Calculated properties

## LaY₂Pt₂ (space group P4/mbm)
DFT-r2SCAN results
real part of the dielectric constant at a wavelength of 633 nm: -6.0
imaginary part of the dielectric function at 633 nm: 19

## BaIr₄In₆ (space group I4̄2m)
DFT-r2SCAN results
real part of the dielectric constant at a wavelength of 633 nm: 3.4
imaginary part of the dielectric function at 633 nm: 12